Within r²SCAN+rVV10, ZnNaKTe2 (C2/c) is found to have a ΔE_hull of 50 meV atom⁻¹, an E_coh of 2.65 eV/atom, a mass density of 3.81 g/cc and a formation energy with SOC of -0.897 eV/atom. MnSrKCl5 (C2/c) was studied in r²SCAN+U+rVV10, where its magnetization equals 0.23 T. Within r²SCAN with spin–orbit coupling, InCaF3 (R3m) is found to have a spin splitting ΔE_VB of 0.00 meV, a SOC-induced conduction-band spin splitting of 0.00 meV and a conduction-band spin-splitting coefficient α of 0.08 eV Å. Within DFT (r2SCAN), Ti4TaCo5 (P4/mmm) is found to have a magnetization of 0.47 T and a spin polarization at the Fermi level of 66 %. Within DFT (r2SCAN), BiRh (Pnma) is found to have an unscreened Drude plasma energy of 3.39 eV, a minimum unscreened plasma energy over polarizations of 3.02 eV, a lowest-energy plasmon of 17.72 eV, a solar absorptance α_s (opaque) of 45 %, a T_vis of a 10 nm film of 24 % and an energy width ΔE of the hyperbolic window of 0.00 eV. Within DFT (r2SCAN), NiBaAs2 (Cmcm) is found to have a shortest Ni–As bond length of 2.43 Å and a shortest Ba–As bond length of 3.31 Å. Cu2S (Pn-3m) was studied in r²SCAN with spin–orbit coupling, where its Δ_SO equals 0.11 eV, its spin splitting ΔE_VB equals 0.00 meV, its linear-in-k valence-band spin-splitting parameter equals 0.00 eV Å, its SOC-induced conduction-band spin splitting equals 0.00 meV and its conduction-band spin-splitting coefficient α equals 0.00 eV Å. Within DFT (r2SCAN), TiCuSi2 (P4/nmm) is found to have an interband imaginary permittivity ε″ at 0.5 eV of 40, an interband imaginary permittivity ε″ at 0.75 eV of 23, an interband imaginary permittivity ε″ at 1 eV of 27, an interband imaginary permittivity ε″ at 1.25 eV of 21, an interband imaginary permittivity ε″ at 1.5 eV of 26 and an interband imaginary permittivity ε″ at 2 eV of 24. Within DFT (r2SCAN), AcBaRb2F8 (I-4m2) is found to have a plasma frequency ω_p of 0.41 eV, a √⟨v_F²⟩ of 0.30 ×10⁵ m/s, a ρλ of 97.4 ×10⁻¹⁶ Ω m², a lowest plasma frequency ω_p of 0.15 eV, a maximum plasma frequency of 0.50 eV and a product of bulk resistivity and mean free path (ρ_0λ) along the optimal axis of 69.6 ×10⁻¹⁶ Ω m². Pd2MgSi (Pnma) was studied in DFT (r2SCAN), where its volume per atom equals 16 A^3/atom. Within hybrid DFT (HSE06), K2MnCr2S6 (C2/m) is found to have a theoretical E_g (direct) of 1.40 eV. Within DFT (r2SCAN), PdCoSb4 (P2/m) is found to have a V_zz(Co) of -0.94 ×10²¹ V/m², a cobalt electric field gradient (EFG) asymmetry parameter of 0.71, an unsigned quadrupole coupling constant (QCC) of Co of 9.59 MHz, a highest-frequency Co NQR line of 1.94 MHz, a V_zz(Pd) of -3.94 ×10²¹ V/m² and a palladium electric field gradient (EFG) asymmetry parameter of 1. RbK2Mg3H9 (R-3m) was studied in DFT (r2SCAN), where its ΔE_hull equals 24 meV atom⁻¹, its E_coh equals 2.23 eV/atom and its mass density equals 1.89 g/cc. Zn2Pd3La2 (Cmcm) was studied in DFT (r2SCAN), where its (ρλ)_max (worst transport axis) equals 22.5 ×10⁻¹⁶ Ω m². PuLi3Cl7 (Cm) was studied in r²SCAN+rVV10, where its effective density of states for holes at room temperature equals 4.2e+19 cm^-3, its energy offset ΔE to the next same-spin valence band equals 0.20 eV and its magnitude of the VBM offset between spin channels equals 0.38 eV. Within DFT (r2SCAN), Ru3ZrHf2 (P-3m1) is found to have an elastic stiffness C11 of 334 GPa, an elastic stiffness C12 of 129 GPa, an elastic stiffness C13 of 149 GPa, an elastic stiffness C33 of 312 GPa, an elastic stiffness C44 of 122 GPa and an elastic stiffness C14 of -29.1 GPa. Within DFT (r2SCAN), AlAu4Mg2Y (R-3m) (remark: metallic, and in good metals electrons carry most of the heat) is found to have a K/μ of 2.67, a speed of longitudinal sound waves of 3.68 km s⁻¹, a transverse wave speed c_T of 1.84 km s⁻¹, a mean sound velocity v_m of 2.06 km s⁻¹, a Debye characteristic temperature of 231 K and a minimum phonon thermal conductivity of 0.58 W/m-K. Within DFT (r2SCAN), AgB2O4 (I-42d) is found to have a net spin moment of 0.1 μB/atom. Tl3Ba2NpTe6 (C2/m) was studied in r²SCAN+rVV10, where its average Tl Bader charge equals 0.47 e, its average Ba Bader charge equals 1.39 e, its average Np Bader charge equals 1.68 e and its average Te Bader charge equals -0.98 e. CaNa10Si12 (I-43m) was studied in DFT (r2SCAN), where its m*_DOS (electrons) equals 2.2 m0, its effective DOS N_c (T = 300 K) equals 8.4e+19 cm^-3, its gap to the next-higher conduction band equals 0.38 eV, its m_h equals 1.8 m0, its effective hole mass for density of states calculations equals 4.4 m0 and its effective density of states for holes at room temperature equals 2.3e+20 cm^-3. Ta3HfLaO11 (C2) was studied in DFT (r2SCAN), where its electron effective mass m_e* at 3° to [101] equals 3.2 m0, its effective mass of electrons at an angle of 29° to the crystallographic a axis equals 7.5 m0 and its electron effective mass along [010] equals 24 m0. Er2BaSi3O10 (P21/m) was studied in DFT (r2SCAN), where its elastic stiffness C46 equals 21.3 GPa. Ca12Zn5In (Immm) was studied in DFT (r2SCAN), where its elastic stiffness C44 equals 18.1 GPa, its elastic stiffness C55 equals 17.5 GPa and its elastic stiffness C66 equals 18.7 GPa. RuCoLa2Ge2 (P-4m2) was studied in DFT (r2SCAN), where its Néel transition temperature equals 13 K, its magnetic ordering temperature in the mean-field approximation equals 22 K, its θ_CW equals -32 K and its magnon bandwidth W equals 44 meV. Ni2MgGe (P63/mmc) was studied in DFT (r2SCAN), where its CIE 1976 lightness equals 80, its a* (CIELAB colour) equals -3, its CIELAB b* equals 17 and its C* equals 17. Within DFT (r2SCAN), Sc4PS3 (I4/mmm) is found to have a volume per atom of 18 A^3/atom. Within r²SCAN+rVV10, Y4Bi3P (Cmmm) is found to have an elastic stiffness C11 of 120 GPa, an elastic stiffness C12 of 21.1 GPa, an elastic stiffness C13 of 60.4 GPa, an elastic stiffness C22 of 159 GPa, an elastic stiffness C23 of 21.1 GPa and an elastic stiffness C33 of 116 GPa. Within DFT (r2SCAN), WV6Ge (Amm2) is found to have an average V Bader charge of 0.39 e, an average W Bader charge of -1.14 e and an average Ge Bader charge of -1.21 e. Within DFT (r2SCAN), PdRh2CaB (P4/mmm) is found to have a reflectivity at 450 nm of 61 %, a reflectivity at 550 nm of 56 %, a reflectivity at 633 nm of 56 % and a reflectivity at 650 nm of 56 %. Cu3(SeO3)2Br2 (C2/m) was studied in r²SCAN+rVV10, where its in-plane effective electron mass m*_e,∥ equals 1.2 m0, its m*_DOS (electrons) equals 2.3 m0, its effective DOS N_c (T = 300 K) equals 8.5e+19 cm^-3, its energy offset of the next same-spin conduction band equals 0.01 eV, its m_h equals 3.3 m0 and its effective hole mass in the layer plane equals 3.5 m0. Within hybrid DFT (HSE06), C4H6ClLiN2 (Pca21) is found to have a theoretical E_g (direct) of 6.15 eV and a bandgap calculated with spin–orbit coupling (SOC) of 6.15 eV. Within DFT (r2SCAN), Zr2Rh3Cd (P-3m1) is found to have an interband imaginary permittivity ε″ at 3 eV of 16 and an interband imaginary permittivity ε″ at 5 eV of 12.